Simulation summary

* SnZrSrBaO6 [Pmmm]: LDA (remark: doubtful) harmonic mean of the directional hole effective masses 1.108 m_0